First-principles data

Task: estimate the r2SCAN+rVV10 result for orthorhombic SiP2 (Pbam) (at 300 K).
Answer: κ_L along a in a single 100 nm grain 5.9 W m⁻¹ K⁻¹, κ_L along b in a single 100 nm grain 1.0 W m⁻¹ K⁻¹ and c-axis κ_ph within one 100 nm crystallite 40 W m⁻¹ K⁻¹